Calculated properties

## amorphous In-Zn oxide (In:Zn = 2:1), In atom (with a share of the trapped electrons; neighbours O at 2.08, 2.41, 2.41 and 2.45 Å; nearest metal In at 3.04 Å; 1.54 Å from the defect) at an O vacancy with one H 2.7 Å away (charge -1; as H on metal; the missing O was bonded to 3 In and 1 Zn; the metals nearest to the vacant site are In at 1.5 Å, In at 2.1 Å, Zn at 2.2 Å, In at 2.4 Å and In at 3.7 Å)
r2SCAN results
remark: a learned potential made the glass; it may ionize in a larger cell; metals trap two of the electrons, and in HSE06 such forms are almost never as stable as charge +1
change in s-orbital occupation in the atomic sphere relative to the same atom in the defect-free structure: 0.22

## a-In–Ga–Zn–O with cation ratio In:Ga:Zn = 3:1:1, Ga atom (with a share of the trapped electrons; neighbours O at 1.83, 1.86 and 1.86 Å; nearest metal In at 2.76 Å; 1.73 Å from the defect) at an O vacancy (charge 0; the missing O was bonded to 2 In and 1 Ga; nearest metals In at 1.6 Å, Ga at 1.7 Å, In at 2.2 Å, In at 3.1 Å and Zn at 3.5 Å)
r2SCAN results
remark: a learned potential made the glass
change in s-orbital occupation in the atomic sphere relative to the same atom in the defect-free structure: 0.06